Simulation summary

[rev-vdW-DF2 + harmonic transition-state theory] outward diffusion of O at the Sc-terminated ScSi(010) surface, axes c < a < b, 1.7 O atoms/nm², from its most stable site 2.15 to 4.3 Å deep to that up to 2.15 Å deep (remark: not checked against measurements; run without spin, though it may be magnetic): log₁₀ k (T = 200 °C, k in s⁻¹) = 0.7, log₁₀ k (T = 300 °C, k in s⁻¹) = 2.8, log₁₀ k (T = 400 °C, k in s⁻¹) = 4.3
[BEEF-vdW + harmonic transition-state theory on rescaled rev-vdW-DF2 geometries and vibrations] O out-diffusion at the Ru(0001) surface, O overlayer of areal density 10.5 nm⁻² (6 atoms per cell), most weakly held atom rising from its optimal site 2.15 to 4.3 Å beneath the surface to its optimal site no more than 2.15 Å beneath it, remainder left adsorbed (remark: not checked against measurements): log₁₀ k (T = 200 °C, k in s⁻¹) = 0.8, log₁₀ k (T = 300 °C, k in s⁻¹) = 2.9, log₁₀ k (T = 400 °C, k in s⁻¹) = 4.5